zirconium silicate (ZrSiO$_4$) (space group P2, #3)
functional: PBEsol
density: 3.238 g/cm³
mean distance to the nearest neighbour: 1.717 Å
lattice constant a: 5.881 Å
lattice constant b: 5.593 Å
lattice constant c: 8.730 Å
β of the conventional cell: 100.9 °
experiment: ZrSiO4 (zircon, I41/amd): density = 4.68 g/cm³ (theoretical density)

TiNbW2Al12 (space group I4/mmm)
functional: PBEsol
density: 5.697 g/cm³
mean distance to the nearest neighbour: 2.683 Å
lattice constant a: 5.377 Å
lattice constant c: 16.78 Å
mean distance from Ti to its 12 nearest neighbours: 2.785 Å
mean distance from Nb to its 12 nearest neighbours: 2.792 Å

ordered Na$_{0.5}$Li$_{0.5}$Ta$_{0.5}$Nb$_{0.5}$O$_3$ (space group R3, #146)
functional: PBEsol
density: 5.868 g/cm³
mean distance to the nearest neighbour: 1.975 Å
lattice constant a: 5.336 Å
lattice constant c: 13.76 Å
mean distance from Li to its 6 nearest neighbours: 2.216 Å
mean distance from Na to its 6 nearest neighbours: 2.413 Å

ordered MgSn$_{0.5}$Si$_{0.5}$N$_2$ (space group Pc, #7)
functional: PBEsol
density: 4.266 g/cm³
mean distance to the nearest neighbour: 1.905 Å
lattice constant a: 5.242 Å
lattice constant b: 6.735 Å
lattice constant c: 5.544 Å
β of the conventional cell: 90.00 °

Cr$_2$AgRb$_3$O$_8$ (space group P$\bar{3}$m1, #164)
functional: PBE
density: 3.919 g/cm³
mean distance to the nearest neighbour: 1.985 Å
lattice constant a: 6.070 Å
lattice constant c: 7.919 Å
mean distance from Rb to its nearest neighbour: 2.910 Å

SnZrHf$_2$O$_8$ (space group P1, #1)
functional: PBEsol
density: 8.299 g/cm³
mean distance to the nearest neighbour: 2.041 Å
lattice constant a: 5.104 Å
lattice constant b: 5.125 Å
lattice constant c: 5.365 Å
mean distance from Zr to its 7 nearest neighbours: 2.159 Å

Hg$_5$Zn$_4$S$_3$Te$_6$ (space group P1, #1)
functional: r2SCAN
density: 6.744 g/cm³
mean distance to the nearest neighbour: 2.561 Å
lattice constant a: 7.526 Å
lattice constant b: 7.528 Å
lattice constant c: 10.64 Å
mean distance from Hg to its 4 nearest neighbours: 2.746 Å

Mg$_4$Cs$_8$SbAs$_3$I$_4$ (space group P1, #1)
functional: LDA
density: 4.111 g/cm³
mean distance to the nearest neighbour: 3.050 Å
lattice constant a: 9.046 Å
lattice constant b: 9.189 Å
lattice constant c: 10.47 Å
mean distance from As to its 2 nearest neighbours: 2.518 Å

FeCo (space group R$\bar{3}$m, #166)
functional: PBE
density: 8.304 g/cm³
mean distance to the nearest neighbour: 2.461 Å
mean distance from Fe to its 8 nearest neighbours: 2.461 Å
experiment: FeCo (phase not stated): density = 8.3 g/cm³ (Permendur, nominal 50% Co)

ordered K$_{0.5}$Rb$_{0.5}$Mg$_2$AsS (space group C222, #21)
functional: PBE
density: 2.369 g/cm³
mean distance to the nearest neighbour: 2.597 Å
lattice constant a: 6.514 Å
lattice constant b: 14.40 Å
lattice constant c: 6.514 Å
mean distance from Rb to its 4 nearest neighbours: 3.257 Å

In9AlGa2Te3Se9 (space group P31m)
functional: PBE+D3(BJ)
density: 5.321 g/cm³
mean distance to the nearest neighbour: 2.652 Å
lattice constant a: 6.997 Å
lattice constant c: 16.88 Å
mean distance from Ga to its 4 nearest neighbours: 2.665 Å
mean distance from Al to its 4 nearest neighbours: 2.649 Å

TeSe$_5$ (space group C2, #5)
functional: PBE
density: 4.910 g/cm³
mean distance to the nearest neighbour: 2.454 Å
lattice constant a: 12.95 Å
lattice constant b: 4.332 Å
β of the conventional cell: 126.5 °
mean distance from Te to its 2 nearest neighbours: 2.629 Å

SnSO (space group Pna2$_1$, #33)
functional: PBE
density: 5.019 g/cm³
mean distance to the nearest neighbour: 2.195 Å
lattice constant a: 5.904 Å
lattice constant b: 7.005 Å
lattice constant c: 5.336 Å
mean distance from O to its 3 nearest neighbours: 2.323 Å
experiment: SnSO (phase not stated): density = 5.31 g/cm³ (experimental, not X-ray)

ordered Ge$_{0.25}$Sn$_{0.25}$Si$_{0.5}$O$_2$ (space group P3, #143)
functional: PBE
density: 2.785 g/cm³
mean distance to the nearest neighbour: 1.691 Å
lattice constant a: 5.284 Å
lattice constant c: 9.259 Å
mean distance from Si to its 4 nearest neighbours: 1.623 Å
mean distance from Sn to its 4 nearest neighbours: 1.953 Å

V$_2$BiTaLi$_4$O$_{12}$ (space group R3, #146)
functional: PBEsol
density: 5.835 g/cm³
mean distance to the nearest neighbour: 1.867 Å
lattice constant a: 5.085 Å
lattice constant c: 27.13 Å
mean distance from V to its 6 nearest neighbours: 1.900 Å

GaBAl$_6$N$_8$ (space group Pm, #6)
functional: PBEsol
density: 3.680 g/cm³
mean distance to the nearest neighbour: 1.809 Å
lattice constant a: 5.305 Å
lattice constant b: 3.067 Å
lattice constant c: 9.830 Å
β of the conventional cell: 90.34 °